{"compound": "In3PAsSb", "space_group": "No. 6", "system": "ε_biax = +2% in the (001) plane, all other strains zero", "method": "r²SCAN", "avg. NN distance rNN [Å]": 2.660, "shortest As–neighbor distance in the first coordination shell [Å]": 2.639, "first-shell As bond distance (max.) [Å]": 2.734}
{"compound": "Pb3Sn3SSe5", "space_group": "No. 156", "method": "GGA-PBEsol", "ΔEf [eV/atom]": -0.49}
{"compound": "Hg2PbBi5", "space_group": "Cm", "system": "+1.6% biaxial strain in the (010) plane", "method": "GGA-PBEsol", "average volume per atom [Å³/atom]": 29.5}
{"compound": "cubic KCdF3", "space_group": "No. 221", "system": "constrained to the RbCdF3 lattice", "method": "HSE", "remark": "doubtful", "hole eff. mass (directional harmonic avg.) [m0]": 1.025}
{"compound": "MnRu2Co3", "space_group": "C2/m", "method": "MACE-MPA-0 (machine-learned potential)", "remark": "without LO-TO splitting", "highest-frequency Γ mode without LO–TO splitting [cm-1]": 231}
{"compound": "Hf2Ti2SnS10", "space_group": "No. 12", "system": "ε_biax = +2.4% in the (100) plane, all other strains zero", "method": "r²SCAN+D3(BJ)", "computed band gap [eV]": 0.72}
{"compound": "YSc2As3", "space_group": "I4/mmm", "method": "vdW-DF3-opt1", "average volume per atom [Å³/atom]": 21.4}
{"compound": "NaCaSbCl6", "space_group": "No. 149", "method": "GGA-PBEsol", "C33 [GPa]": 19.66, "C44 [GPa]": 7.10, "Poisson's ratio νH in the Hill approximation": 0.323, "aggregate compressional wave velocity VP [km/s]": 3.265, "transverse elastic wave velocity in the polycrystal [km/s]": 1.670, "elastic Debye temperature θD [K]": 184.2}